formula; space group; case; method; remark; result
Au1 Pd2 Sn4(0001) surface; R-3m; 9.2 Å thick layer; DFT (PBEsol); -; electronic density of states near the Fermi level (within about 0.2 eV) 0.646 states/eV per atom
β-V2O5; P21/m; K substituting for V (9-fold site), 1 in 8; rVV10; -; "d_avg (doped site to nearest atom) 2.601 Å; atomic volume change ΔΩ/Ω_0 19.63 %"
HfGe2BiO8; I-4m2; (100) surface, 10.2 Å film; DFT (PBEsol); -; electronic density of states near the Fermi level (within about 0.2 eV) 0.207 states/eV per atom
Ir2 Np1 Si2; P4/nmm; -; DFT (PBEsol); not the ground state; "electronic density of states near the Fermi level (within about 0.2 eV) 1.864 states/eV per atom; spin polarisation of the electronic states near the Fermi level 74.59 %; highest spin moment of any atom 3.306 μB"
Ge2 Nb2 Ni1(100) surface; C2/m; 4.3 Å thick layer; HSE12s; doubtful: it includes the strain energy of another functional's geometry; γ_surf 2.00 J/m^2
Al5 P1 Sb4(100) surface; I-4; 4.7 Å thick layer; HSE06 hybrid DFT; -; CBM depth below vacuum 4.24 eV
Cu2 Mo1 Ni1(110) surface; P4mm; 9.1 Å thick layer; HSE06 hybrid DFT; doubtful: it includes the strain energy of another functional's geometry; γ_surf 2.15 J/m^2
Mg2NbAs3; Cmc21; -; HLE17; -; "589 nm reflectivity 42.45 %; RI at 589 nm 2.787; extinction coefficient at 589 nm 2.243; RI at 193 nm 1.654; extinction coefficient at 193 nm 1.935"